Simulation summary

Q: What does rev-vdW-DF2 give for surface Co(CO)3(NO) splitting into Co(CO)3 and NO, all adsorbed, on Al/Co-terminated CoAl(110) precovered with 4.4 CO per nm² (surface cell area 0.91 nm²) (remark: the saddle has no imaginary mode on a rigid slab)?
A: The r(Co···N) of the scissile bond in the transition structure is 2.64 Å, the net adsorbate charge at the transition state from Bader analysis is -2.41 e and the E_ZPE(TS) − E_ZPE(IS) is -0.06 eV.